Calculated properties

[r2SCAN] ScNiP (P21/m, No. 11): interband ε2 at 3 eV = 16, interband ε2 at 5 eV = 9.7
[r2SCAN] Sr2Ni4AlGe3 (P-4m2): average partial charge on strontium by Bader partitioning = 1.35 e, average partial charge on nickel by Bader partitioning = -0.69 e, average partial charge on aluminum by Bader partitioning = 1.37 e, average partial charge on germanium by Bader partitioning = -0.43 e